- hydroxylated monoclinic HfO2(-111), with 2.3 terminal OH and 2.3 bridging OH per nm², surface O atom (bonded to 3 Hf, and to Mo of the adsorbate; 1.3 Å below the adsorbate-free surface's top heavy atom) beside the adsorbed product of the step O-H* + Mo(NtBu)2(NMe2)2 → O-Mo(NtBu)2(NMe2)* + HNMe2, coverage 0.76 per nm²: r2SCAN ΔSCF on r2SCAN+rVV10 geometries (remark: its lab check passed, but had no case like this; the product may have lower forms) core-level O 1s binding energy (from the vacuum level of the adsorbate-free surface, calibrated to one measured line) 535.04 eV, core-level O 1s binding-energy shift (relative to the substrate's own line) -0.17 eV, initial-state part of the O 1s shift (relative to the substrate's own line) -0.07 eV, final-state (screening) part of the O 1s shift (relative to the substrate's own line) -0.10 eV
- α-cristobalite SiO2(101) with 4.9 single silanols per nm², surface O atom (bonded to 2 Si; 2.9 Å below the surface's top heavy atom; one of 8 alike): r2SCAN ΔSCF on r2SCAN+rVV10 geometries (remark: its lab check passed, but had no case like this) core-level O 1s binding energy (from the vacuum level, calibrated to one measured line) 537.98 eV
- pristine α-Al2O3(0001): r2SCAN ΔSCF on r2SCAN+rVV10 geometries core-level O 1s binding energy (interior line, about 3 Å deep, from the vacuum level, calibrated to one measured line) 535.34 eV